r2SCAN run on NbAl₃ (No. 139), tI8 D0₂₂, shear loading on (001) toward [110], all other stresses relaxed (remark: past the first instability in r2SCAN) finished: separation of the niobium–aluminum neighbours most extended by the load when sheared to 21% strain = 3.177 angstrom, separation of the niobium–aluminum neighbours most extended by the load when sheared to 24.5% strain = 3.239 angstrom, separation of the niobium–aluminum neighbours most extended by the load when sheared to 28% strain = 3.303 angstrom
PBEsol on r2SCAN geometries run on an extra Re atom in amorphous Ta50Si20N30, relaxed from the largest voids, mean over sites (remark: the same calculation in r2SCAN missed its lab check; a learned potential made the glass; single hops understate the barrier to diffusion) finished: min E_m (single hop) = 1.17 eV
HSE06 run on monoclinic HfO₂, Rh_Hf defect, charge +1, spin 1, about C1 symmetry, nucleus: O with 1 Rh at 2.03 Å and 3 Hf at 2.17 to 2.30 Å, 2.03 Å from the atom with the most spin finished: a_iso(¹⁷O) = 0.21 MHz, ¹⁷O anisotropic HFCC A_aniso (A∥ = A_iso + 2A_aniso) = 2.56 MHz, ¹⁷O NQCC = -4.59 MHz, η = 0.16, net unpaired spin inside the atomic Voronoi polyhedron = 0.037 electrons, p-orbital spin population in the atom's PAW sphere = 0.025 electrons
ωB97M-V/SMD//B3LYP-D4 run on third transition state in the aqueous cleavage of the Ge-Ge bond of GeH(GeH3)(OH)-GeH3 (a cluster model of germanium) by water (helped by NH3), 3 further explicit waters, etchant at 1 mol/L, associative path; at this point: H transfer finished: intrinsic atomic orbital (IAO) charge on the Ge center = 1.01 e, IAO partial charge of the leaving germanium atom = -0.08 e